DFT results

crystal & symmetry & theory & remark & result \\
\hline
Ca2Pb3As3O12Br & P63/m & r²SCAN & - & average high-frequency dielectric constant 3.997; polarization-averaged long-wavelength refractive index 1.999; birefringence (n$_e$ − n$_o$) 0.030 \\
ZrMoWO8 & Cm & PBEsol & - & average high-frequency dielectric constant 4.088; onset energy of strong light absorption (abs. coeff. 10/μm) 3.304 eV; R(589 nm) 16.01 %; n(589 nm) 2.334; Im(ñ) at 589 nm 0.000; n(193 nm) 2.007 \\
GaBAl$_3$N$_5$ & No. 8 & PBEsol & - & average high-frequency dielectric constant 4.992; polarization-averaged long-wavelength refractive index 2.234 \\
SrYAuSe$_3$ & No. 63 & PBEsol & doubtful & average high-frequency dielectric constant 8.835; polarization-averaged long-wavelength refractive index 2.973 \\